Calculated properties

Formula	Symmetry	Case	Method	Remark	Result
Ca5MnO6	C2/m	-	r2SCAN meta-GGA	-	B0 122 GPa
Ca2CdAs2	Cmc2_1	-	HSE06+D3	-	formation energy -1.10 eV atom⁻¹
Li2MgSnS4	Pmn2_1	(010) surface	r2SCAN+rVV10	-	ionization potential 6.39 eV
MnFeCo6	Amm2	(011) surface	r2SCAN meta-GGA	-	surface formation energy 2.63 J/m^2
K2CdO2	Pbcn	-	r2SCAN+rVV10	-	formation energy -1.33 eV atom⁻¹
stibnite-type BiSbSe3	-	-	QSGW with the vertex	-	bandgap Eg (QSGW + vertex) 1.45 eV; vertex-corrected QSGW direct band gap 1.52 eV
Ti2Ta3Mo4	P-3m1	(11-20) surface	the study of adsorption in BEEF-vdW (on RPBE's structures)	-	BEEF-vdW ensemble standard deviation of the CO adsorption energy 0.20 eV
YPd	Cmcm	(021) surface, slab: large	RPBE	-	DFT-RPBE adsorption energy E_ads of H -0.745 eV
Ce2Te3	Pnma	(301) surface	r2SCAN meta-GGA	-	surface formation energy 0.51 J/m^2
Sc3CuGe3	C2/m	(001) surface	r2SCAN+rVV10	-	work function Φ 4.54 eV
Ca2Bi2O5	P-1	-	r2SCAN meta-GGA	-	electronic dielectric permittivity εel (r2SCAN meta-GGA) 4.44
Bi3InSn2Se8	C2/m	-	r2SCAN+rVV10	-	atomic volume 28.3 Å3/atom
Cu2AlSe3	Cc	-	r2SCAN+rVV10	34% if the elements aren't told apart	dominant facet family's share of the equilibrium crystal shape (ECS) area 20 %
AcAs	Fm-3m	-	r2SCAN+rVV10	-	modulus of rigidity (G) 42 GPa; Young's modulus (Y) 104 GPa
SrNd63	Fm-3m	-	r2SCAN meta-GGA	-	atomic volume 35.7 Å3/atom
Sc2Pt	Pnma	(010) surface	r2SCAN meta-GGA	-	r²SCAN adsorption energy of CO -3.009 eV
YScAl	P63/mmc	(11-24) surface	r2SCAN meta-GGA	-	work function Φ 3.41 eV
Mg3NiO4	Pm-3m	-	r2SCAN+U	-	E_f(V_O) at the surface 5.70 eV
FeCoP	Pnma	-	r2SCAN meta-GGA	-	atomic volume 10.8 Å3/atom
Y2FeC4	Ibam	-	r2SCAN meta-GGA	-	B0 150 GPa
KAgBi2O4	C2/m	-	r2SCAN+rVV10	-	theoretical density 6.93 g/cc; decomposition energy (negative if stable) 41 meV per atom; cohesive energy Ec 3.76 eV atom⁻¹
Cd3TeS2	Fdd2	-	a calculation of effective masses (r2SCAN on HSE06's structure, without spin-orbit coupling)	-	energy separation between the CBM and the opposite-spin conduction band edge 0.00 eV; energy separation to the next conduction band at the CBM 1.81 eV; minimum VB1–VB2 splitting over states near the VBM 0.00 eV; effective hole mass mh* along the direction of smallest mass 0.68 m0; mh* along the heaviest direction 1.84 m0; absolute VBM offset between spin channels 0.00 eV
HfPtGe	Pnma	(013) surface	r2SCAN meta-GGA	-	surface formation energy 1.81 J/m^2
Fe2BeSi	I4/mmm	(100) surface	r2SCAN meta-GGA	-	surface formation energy 2.06 J/m^2